DFT results

HSEsol predicts that Sc8Te7Se5 (space group P1, #1) has a calculated electronic band gap of 0.9 eV.
HSE predicts that a (110)-oriented slab of Sr3Zn2Sn4 (~9 Å thick, indexed on the ordered crystal's axes, outermost Sn replaced by Si) has a calculated electronic band gap of 0.0 eV.